TASK on r²SCAN+rVV10 geometries predicts that a shorted capacitor of wurtzite AlN (0001) between Ru(0001) electrodes (8 cation planes thick, hcp Ru strained to fit the film, abrupt single-domain model, with 1/3 H added for each outermost cation at its top interface, polarized away from the top interface) (remark: not checked against measurements; sensitive to the k-mesh) has an out-of-plane E-field in the film (negative if depolarizing) of 0.4 MV/cm.